DFT results

| Formula | Space group | observed | Method | Birefringence Δn | Optical refractive index |
|---|---|---|---|---|---|
| monoclinic gallium orthovanadate | P2₁/c | - | r²SCAN, of the electrons alone, at long wavelengths | 0.020 | 1.808 |
| pseudowollastonite (monocalcium silicate) | C2/c | CaSiO3 (wollastonite, P-1): size of the birefringence = 0.014 (at 589 nm, gamma minus alpha), refractive index = 1.61 (average index) | PBE0, of the electrons alone, at long wavelengths | 0.037 | 1.617 |
| trigonal W₅TeO₁₈ | P-3 | - | r²SCAN+U, of the electrons alone, at long wavelengths | 0.015 | 2.530 |
| tetragonal BeCN₂ | I-4m2 | - | r²SCANh, of the electrons alone, at long wavelengths | 0.624 | 1.847 |
| trigonal TaTiNdO₆ | P312 | - | r²SCANh, of the electrons alone, at long wavelengths | 0.209 | 2.081 |
| orthorhombic zinc orthosilicate | Pnma | Zn2SiO4 (rhombohedral, R-3): size of the birefringence = 0.02; Zn2SiO4 (willemite): refractive index = 1.691 (natural mineral) | r²SCAN, of the electrons alone, at long wavelengths | 0.045 | 1.843 |
| Rb2HfO3 | Pnma | - | r²SCAN0, of the electrons alone, at long wavelengths | 0.008 | 1.572 |
| pyrochlore-type tungstic oxide | - | WO3 (P21/c): size of the birefringence = 0.42 (single crystal, 298 K, maximum birefringence, modified Chaulnes method), refractive index = 2.5 (single crystal, 298 K, mean of principal indices, modified Chaulnes method) | r²SCAN+U, of the electrons alone, at long wavelengths | 0.000 | 2.254 |